DFT results

Compound	Symmetry	Functional	Result
Au$_2$SnY$_2$	P4/mbm, No. 127	r²SCAN	EFG V$_{zz}$ (Au) -13.0 ×10²¹ V/m²; electric field gradient asymmetry η at the gold nucleus 0.45; magnitude of C$_Q$(Au) 172 MHz; frequency of the uppermost Au NQR line 89.0 MHz
HoPtSi	Pnma	r²SCAN	EFG V$_{zz}$ (Pt) 16.1 ×10²¹ V/m²; electric field gradient asymmetry η at the platinum nucleus 0.25
Ag$_3$Br$_8$HgK$_3$	R-3m, No. 166	r²SCAN+rVV10	EFG V$_{zz}$ (Hg) 3.75 ×10²¹ V/m²; electric field gradient asymmetry η at the mercury nucleus 0.00; magnitude of C$_Q$(Hg) 35.1 MHz; frequency of the uppermost Hg NQR line 17.6 MHz
B$_2$Mo$_2$Os	Pnnm, No. 58	r²SCAN	EFG V$_{zz}$ (Os) 17.5 ×10²¹ V/m²; electric field gradient asymmetry η at the osmium nucleus 0.66; magnitude of C$_Q$(Os) 364 MHz; frequency of the uppermost Os NQR line 195 MHz